Within r²SCAN+rVV10//rev-vdW-DF2, the elementary step MoHO2F* + * → MoO2F* + H* on Mo(110) (remark: this method puts whole depositions too far uphill) is found to have a reaction energy at infinite separation of the adsorbed species of -0.21 eV.
A complex of a H interstitial defect and the In vacancy in ZB InP (charge -2, C3v symmetry, local vibrational mode: the 2nd highest of 3, a bend or wag of H across its bond to P, 2-fold degenerate) was studied in PBEsol at r²SCAN's lattice, where its harmonic vibrational frequency (64-site supercell, single k-point) equals 582 cm-1.